First-principles data

copper (Cu) in Fm-3m, pair of substitutional molybdenum (replacing copper) and interstitial carbon atoms, 108-site supercell, 4.09 Å apart, sharing 1 host neighbour, C beside 6 Cu; DFT-r2SCAN (remark: not checked against measurements); binding energy (positive if they attract) 0.033 eV